When glassy Ti-Ga-Pb-Te-O (cation ratio Ti:Ga:Pb:Te = 29:21:19:31) is calculated with r2SCAN meta-GGA (remark: a learned potential made the glass), the ε(0) is 19.3. When amorphous Si95C5 at 2.349 g/cm³ is calculated with r2SCAN meta-GGA (remark: a learned potential made the glass), the ε(0) is 15.9. When glassy Ta-Hf-Sc-O (cation ratio Ta:Hf:Sc = 37:36:27) is calculated with r²SCAN+rVV10 (remark: a learned potential made the glass), the density ρ is 7.483 g/cm3, the Young's modulus of elasticity is 118 GPa, the average cation coordination is 6.03, the bond length averaged over all bonds is 2.060 Å and the energy of formation from the elements is -3.45 eV per atom. We ran r²SCAN with HSE06's shift on glassy germanium-antimony-selenium-sulfur (36 at.% Ge, 15 at.% Sb, 44 at.% Se and 5 at.% S) (remark: a learned potential made the glass) and found that its index of refraction (n) for 1550 nm light is 3.706. We ran r2SCAN meta-GGA on amorphous Co44B27Nb15Fe14 (remark: a learned potential made the glass) and found that its density ρ is 7.997 g/cm3, its CN_avg is 11.8, its bond length averaged over all bonds is 2.456 Å and its energy of formation from the elements is -0.0865 eV per atom. When glassy Y26.1Hf9.7Si3.1O53.8N7.3 is calculated with r2SCAN meta-GGA (remark: a learned potential made the glass), the ε(0) is 17.9. We ran r2SCAN meta-GGA on amorphous La49Al23Zr16Sc12 oxide (remark: a learned potential made the glass) and found that its ε(0) is 22.2. We ran r²SCAN with HSE06's shift on glassy Si22.1Al10.6La5.7B2.5O32.5N26.6 (remark: a learned potential made the glass) and found that its index of refraction (n) for 633 nm light is 1.856. When glassy Hf-Ta-O (cation ratio Hf:Ta = 68:32) is calculated with r²SCAN with HSE06's shift (remark: a learned potential made the glass), the calculated Tauc bandgap E_g is 4.88 eV and the index of refraction (n) for 633 nm light is 2.117. We ran r²SCAN+rVV10 on glassy Si0.787N0.213:H (11 at.% H, mass density 2.304 g cm⁻³) (remark: a learned potential made the glass) and found that its Young's modulus of elasticity is 118 GPa, its CN_avg is 3.77, its bond length averaged over all bonds is 2.159 Å, its energy of formation from the elements is -0.141 eV per atom and its hydrostatic stress (compression positive) is -1.3 GPa. We ran r2SCAN meta-GGA on glassy In-Sn-Si-O (cation ratio In:Sn:Si = 35:35:30) (remark: a learned potential made the glass) and found that its ε(0) is 12.2. We ran r2SCAN meta-GGA on glassy Ta-Ti-Nb-O (cation ratio Ta:Ti:Nb = 50:37:13) (remark: a learned potential made the glass) and found that its ε(0) is 23.4. When glassy Nb-Ti-Te-O (cation ratio Nb:Ti:Te = 35:13:52) is calculated with r2SCAN meta-GGA (remark: a learned potential made the glass), the ε(0) is 26.2. We ran r²SCAN+rVV10 on glassy Hf-Ta-Si-O (cation ratio Hf:Ta:Si = 58:30:12) (remark: a learned potential made the glass) and found that its density ρ is 7.922 g/cm3, its Young's modulus of elasticity is 117 GPa, its average cation coordination is 5.83, its bond length averaged over all bonds is 2.024 Å and its energy of formation from the elements is -3.39 eV per atom. We ran r2SCAN meta-GGA on glassy Si13.3Al12.4B12.4La4.7O29.7N27.4 (remark: a learned potential made the glass) and found that its ε(0) is 8.81. When glassy Hf-Si-Mg-O (cation ratio Hf:Si:Mg = 74:18:8) is calculated with r²SCAN with HSE06's shift (remark: a learned potential made the glass), the calculated Tauc bandgap E_g is 5.65 eV and the index of refraction (n) for 633 nm light is 1.969. We ran r²SCAN with HSE06's shift on glassy SiC0.37 (mass density 2.150 g cm⁻³) (remark: a learned potential made the glass; this method failed a lab check: refractive index) and found that its index of refraction (n) for 633 nm light is 3.575. We ran r²SCAN+rVV10 on glassy Zr-doped Al2O3 (11 cation % Zr) (remark: a learned potential made the glass) and found that its density ρ is 3.526 g/cm3, its Young's modulus of elasticity is 165 GPa, its average cation coordination is 4.80, its bond length averaged over all bonds is 1.855 Å and its energy of formation from the elements is -3.28 eV per atom. We ran r²SCAN with HSE06's shift on glassy Sn-Ga-O (cation ratio Sn:Ga = 68:32) (remark: a learned potential made the glass) and found that its calculated Tauc bandgap E_g is 2.46 eV and its index of refraction (n) for 633 nm light is 2.020. When glassy germanium-tellurium-sulfur (40 at.% Ge, 43 at.% Te and 17 at.% S) is calculated with r²SCAN with HSE06's shift (remark: a learned potential made the glass), the index of refraction (n) for 1550 nm light is 3.883. We ran r2SCAN meta-GGA on amorphous Si49B21La15Ti15 oxide (remark: a learned potential made the glass) and found that its ε(0) is 7.87. We ran a learned potential on glassy silicon-sulfur (18 at.% Si and 82 at.% S) and found that its density ρ is 1.749 g/cm3, its number density (ρ_N) is 33.60 atoms/nm³ and its ⟨CN⟩ is 2.365. When amorphous Hf88Sr12 oxynitride with 11% N is calculated with r²SCAN+rVV10 (remark: a learned potential made the glass), the density ρ is 8.948 g/cm3, the Young's modulus of elasticity is 140 GPa, the average cation coordination is 6.33, the bond length averaged over all bonds is 2.179 Å and the energy of formation from the elements is -3.47 eV per atom. We ran r2SCAN meta-GGA on glassy Si-Al-B-O (cation ratio Si:Al:B = 66:24:10) (remark: a learned potential made the glass) and found that its ε(0) is 4.42.